DFT results

| Crystal | Space group | Case | Functional | Remark | Result |
|---|---|---|---|---|---|
| InSc2YN4 | I4/mmm, tetragonal | +2% uniaxial strain along [110] | PET-MAD-S 1.6 (machine-learned potential) | - | average volume per atom 12.7 Å³ per atom |
| δ′-NbN | P63/mmc | at 2.5 GPa | r²SCAN | without LO-TO splitting | ω_max(Γ) 672 1/cm |